First-principles data

zero-bias MIM junction of FE HfO$_{2}$(001) (Pca2_1) with Mo(110) on both sides, 8 cation planes thick, bcc Mo strained to fit the film, abrupt single-domain model, polarization counted from cubic fluorite, with 1 O added for each outermost cation at its top interface, polarized toward the top interface by TASK on r2SCAN+rVV10 geometries (remark: the same calculation in HSE06 missed its lab check) -> conduction-band offset from the electrode Fermi level (P away from the interface) 2.32 eV, conduction-band offset from the electrode Fermi level (P toward the interface) 2.39 eV, depth of the valence-band maximum below the electrode Fermi level (P away from the interface) 3.50 eV, hole barrier height for polarization directed toward the interface 3.44 eV
a shorted capacitor of wurtzite Al0.75Y0.25N (0001) between Co(0001) electrodes, 8 cation planes thick, ordered alloy with zigzag chains of the rarer cation, hcp Co strained to fit the film, abrupt single-domain model by PBEsol with a finer k-mesh on r2SCAN+rVV10 geometries (remark: the same calculation in HSE06 missed its lab check) -> conduction-band offset from the electrode Fermi level (P away from the interface) 1.10 eV, conduction-band offset from the electrode Fermi level (P toward the interface) 1.35 eV, depth of the valence-band maximum below the electrode Fermi level (P away from the interface) 1.62 eV, hole barrier height for polarization directed toward the interface 1.37 eV
parallel-plate capacitor of wurtzite-type Al$_{0.67}$Sc$_{0.33}$N(0001) with both Pt(111) plates grounded, 8 cation planes thick, ordered alloy with zigzag chains of the rarer cation, fcc Pt strained to fit the film, abrupt single-domain model, with Hf in place of all the outermost cations at its top interface, polarized toward the top interface by TASK on r2SCAN+rVV10 geometries (remark: the same calculation in HSE06 missed its lab check) -> conduction-band offset from the electrode Fermi level (P away from the interface) 2.06 eV, conduction-band offset from the electrode Fermi level (P toward the interface) 1.38 eV, depth of the valence-band maximum below the electrode Fermi level (P away from the interface) 1.62 eV, hole barrier height for polarization directed toward the interface 2.30 eV
a shorted capacitor of tetragonal (P4mm) PbZr0.5Ti0.5O3 (001) between V(001) electrodes, 16 cation planes thick, ending in (Zr,Ti)O2 below and PbO above, ordered alloy, bcc V strained to fit the film, single domain, polarized toward the top interface by LDA on r2SCAN+rVV10 geometries (remark: the same calculation in HSE06 missed its lab check; the electrode is strained by up to 5.3%; a band edge is near the Fermi level in r2SCAN+rVV10, so carriers may spill into the film) -> conduction-band offset from the electrode Fermi level (P away from the interface) 0.02 eV, conduction-band offset from the electrode Fermi level (P toward the interface) 0.44 eV, depth of the valence-band maximum below the electrode Fermi level (P away from the interface) 2.31 eV, hole barrier height for polarization directed toward the interface 1.90 eV
short-circuited CoAl(110)/wurtzite ZnO(0001)/CoAl(110) capacitor, 8 cation planes thick, CsCl-type CoAl strained to fit the film, single domain by RPBE on r2SCAN+rVV10 geometries (remark: the same calculation in HSE06 missed its lab check; an interface reacted; carriers spilled into the film in r2SCAN+rVV10, so barriers and fields reflect a pinned band edge, not the interface) -> conduction-band offset from the electrode Fermi level (P away from the interface) -0.99 eV, conduction-band offset from the electrode Fermi level (P toward the interface) 0.08 eV, depth of the valence-band maximum below the electrode Fermi level (P away from the interface) 1.90 eV, hole barrier height for polarization directed toward the interface 0.82 eV
parallel-plate capacitor of wurtzite-type Al$_{0.67}$Sc$_{0.33}$N(0001) with both Mo(110) plates grounded, 8 cation planes thick, ordered alloy with zigzag chains of the rarer cation, bcc Mo strained to fit the film, abrupt single-domain model, with Ta in place of the metal of the electrode's first plane at its top interface, polarized toward the top interface by LDA on r2SCAN+rVV10 geometries (remark: the same calculation in HSE06 missed its lab check) -> conduction-band offset from the electrode Fermi level (P away from the interface) 0.79 eV, conduction-band offset from the electrode Fermi level (P toward the interface) 1.12 eV, depth of the valence-band maximum below the electrode Fermi level (P away from the interface) 2.03 eV, hole barrier height for polarization directed toward the interface 1.70 eV
MFM capacitor at V = 0 (film: Pca21 ZrO$_{2}$ (001), both electrodes: TiN (111) with Ti termination), 10 cation planes thick, rock-salt TiN strained to fit the film, abrupt single-domain model, polarization counted from cubic fluorite by HSE06 band edges on the r2SCAN+rVV10 line-up (remark: this method missed its lab check; a band edge is near the Fermi level in r2SCAN+rVV10, so carriers may spill into the film; electrons in the film probably pin an interface's barrier) -> conduction-band offset from the electrode Fermi level (P away from the interface) 1.31 eV, conduction-band offset from the electrode Fermi level (P toward the interface) 0.62 eV, depth of the valence-band maximum below the electrode Fermi level (P away from the interface) 4.26 eV, hole barrier height for polarization directed toward the interface 4.95 eV
MFM capacitor at V = 0 (film: Pca21 Hf$_{0.5}$Zr$_{0.5}$O$_{2}$ (001), both electrodes: TiN (111) with Ti termination), 8 cation planes thick, ordered alloy, rock-salt TiN strained to fit the film, abrupt single-domain model, polarization counted from cubic fluorite, with Ru in place of the metal of the electrode's first plane at its top interface, polarized away from the top interface by TASK on r2SCAN+rVV10 geometries (remark: the same calculation in HSE06 missed its lab check; the film became distorted at an interface) -> conduction-band offset from the electrode Fermi level (P away from the interface) 1.65 eV, conduction-band offset from the electrode Fermi level (P toward the interface) 0.49 eV, depth of the valence-band maximum below the electrode Fermi level (P away from the interface) 3.65 eV, hole barrier height for polarization directed toward the interface 4.81 eV
shorted capacitor of polar (Pca21) Hf0.5Zr0.5O2 (001) on Ti-ended TiN(111) and under Ir(111), 8 cation planes thick, ordered alloy, rock-salt TiN and fcc Ir strained to fit the film, abrupt single-domain model, polarization counted from cubic fluorite, polarized away from the top interface by PBEsol on r2SCAN+rVV10 geometries (remark: the same calculation in HSE06 missed its lab check; the top electrode is strained by up to 6.9%; the film became distorted at an interface) -> conduction-band offset from the electrode Fermi level (P away from the interface) 1.80 eV, conduction-band offset from the electrode Fermi level (P toward the interface) 0.37 eV, depth of the valence-band maximum below the electrode Fermi level (P away from the interface) 2.19 eV, hole barrier height for polarization directed toward the interface 3.61 eV
a shorted capacitor of polar (Pca21) Hf0.5Zr0.5O2 (111) between Ru(0001) electrodes, 6 cation planes thick, ordered alloy, hcp Ru strained to fit the film, abrupt single-domain model, polarization counted from cubic fluorite, with W in place of the metal of the electrode's first plane at its top interface, polarized away from the top interface by r2SCAN+rVV10 (remark: the same calculation in HSE06 missed its lab check) -> conduction-band offset from the electrode Fermi level (P away from the interface) 1.55 eV, conduction-band offset from the electrode Fermi level (P toward the interface) 2.05 eV, depth of the valence-band maximum below the electrode Fermi level (P away from the interface) 3.01 eV, hole barrier height for polarization directed toward the interface 2.52 eV
metal-ferroelectric-metal stack of (001)-oriented P4mm KNbO$_{3}$ and Ir(001) electrodes at zero bias, 16 cation planes thick, ending in NbO2 below and KO above, fcc Ir strained to fit the film, abrupt single-domain model, polarized toward the top interface by TASK on r2SCAN+rVV10 geometries (remark: the same calculation in HSE06 missed its lab check; sensitive to the k-mesh; a band edge is near the Fermi level in r2SCAN+rVV10, so carriers may spill into the film) -> conduction-band offset from the electrode Fermi level (P away from the interface) 0.39 eV, conduction-band offset from the electrode Fermi level (P toward the interface) 0.16 eV, depth of the valence-band maximum below the electrode Fermi level (P away from the interface) 2.06 eV, hole barrier height for polarization directed toward the interface 2.28 eV
MFM capacitor at V = 0 (film: Pca21 HfO$_{2}$ (001), both electrodes: TiN (111) with Ti termination), 8 cation planes thick, rock-salt TiN strained to fit the film, abrupt single-domain model, polarization counted from cubic fluorite, with 1/2 O removed for each outermost cation at its top interface, polarized away from the top interface by PBEsol with a finer k-mesh on r2SCAN+rVV10 geometries (remark: the same calculation in HSE06 missed its lab check) -> conduction-band offset from the electrode Fermi level (P away from the interface) 1.04 eV, conduction-band offset from the electrode Fermi level (P toward the interface) 1.09 eV, depth of the valence-band maximum below the electrode Fermi level (P away from the interface) 3.35 eV, hole barrier height for polarization directed toward the interface 3.29 eV
shorted Hf$_{0.5}$Zr$_{0.5}$O$_{2}$-based FeCAP (Pca21 phase, (111) orientation) with Ir(111) electrodes, 6 cation planes thick, ordered alloy, fcc Ir strained to fit the film, abrupt single-domain model, polarization counted from cubic fluorite, with 1/2 F added for each outermost cation at its top interface, polarized away from the top interface by LDA on r2SCAN+rVV10 geometries (remark: the same calculation in HSE06 missed its lab check) -> conduction-band offset from the electrode Fermi level (P away from the interface) 1.98 eV, conduction-band offset from the electrode Fermi level (P toward the interface) 1.95 eV, depth of the valence-band maximum below the electrode Fermi level (P away from the interface) 1.98 eV, hole barrier height for polarization directed toward the interface 2.01 eV
a shorted capacitor of polar (Pca21) Hf0.5Zr0.5O2 (001) between Mo(110) electrodes, 8 cation planes thick, ordered alloy, bcc Mo strained to fit the film, abrupt single-domain model, polarization counted from cubic fluorite, with Zr in place of all the outermost cations at its top interface, polarized away from the top interface by PBEsol on r2SCAN+rVV10 geometries (remark: the same calculation in HSE06 missed its lab check) -> conduction-band offset from the electrode Fermi level (P away from the interface) 1.55 eV, conduction-band offset from the electrode Fermi level (P toward the interface) 1.27 eV, depth of the valence-band maximum below the electrode Fermi level (P away from the interface) 2.49 eV, hole barrier height for polarization directed toward the interface 2.77 eV
WZ AlN(0001) between (0001)-oriented ruthenium plates with no voltage across them, 8 cation planes thick, hcp Ru strained to fit the film, abrupt single-domain model, with 2/3 N added for each outermost cation at its top interface, polarized toward the top interface by HSE06 band edges on the r2SCAN+rVV10 line-up (remark: this method missed its lab check) -> conduction-band offset from the electrode Fermi level (P away from the interface) 3.20 eV, conduction-band offset from the electrode Fermi level (P toward the interface) 3.10 eV, depth of the valence-band maximum below the electrode Fermi level (P away from the interface) 2.47 eV, hole barrier height for polarization directed toward the interface 2.57 eV
metal-ferroelectric-metal stack of (001)-oriented P4mm KNbO$_{3}$ and V(001) electrodes at zero bias, 16 cation planes thick, ending in NbO2 below and KO above, bcc V strained to fit the film, abrupt single-domain model, polarized away from the top interface, reached by spontaneous reversal from the opposite polarity by LDA on r2SCAN+rVV10 geometries (remark: the same calculation in HSE06 missed its lab check; the electrode is strained by up to 5.8%; sensitive to the k-mesh; carriers spilled into the film in r2SCAN+rVV10, so barriers and fields reflect a pinned band edge, not the interface) -> conduction-band offset from the electrode Fermi level (P away from the interface) -0.41 eV, conduction-band offset from the electrode Fermi level (P toward the interface) -0.27 eV, depth of the valence-band maximum below the electrode Fermi level (P away from the interface) 1.94 eV, hole barrier height for polarization directed toward the interface 1.79 eV